formula  system  method  remark  mean relative energy of all O-site configurations vs. the lowest-energy structure found, charge +1 [eV]  σ(E) across all O sites at charge +1 [eV]
interstitial H in amorphous In-W oxide (In:W = 5:1)  165-atom sample no. 1  r2SCAN meta-GGA  a learned potential made the glass; not checked against measurements  0.91  0.40